single GeSe sheet adopting the SnS crystal structure, strained by -2% along armchair and clamped along zigzag, atoms relaxed from a polar structure by r²SCAN+rVV10 (remark: not checked against measurements) → length of the shortest Ge–Se bond at the 5-coordinated Ge site 2.53 Å, d_max(Ge–Se) for 5-coordinated Ge 3.37 Å